First-principles data

Al2 Ga1 N6 Sc2 Y1 (space group C2)
functional: PBE
volume per atom: 11 Å^3/atom